DFT results

r2SCAN gives InGaB3P5 (space group Cm, #8) (remark: doubtful: the result may have an error that comes from the set-up or the analysis) an avg. 1NN shell distance (P site) of 2.106 angstrom. PBEsol gives CaP2 (space group P21/m, #11) an avg. 1NN shell distance (P site) of 2.791 angstrom.